DFT results

FePd<sub>5</sub>Zn<sub>4</sub> [P4/mmm] was studied in DFT-r2SCAN, where its imaginary part of the interband dielectric function at 3 eV equals 11 and its imaginary part of the interband dielectric function at 5 eV equals 6.8.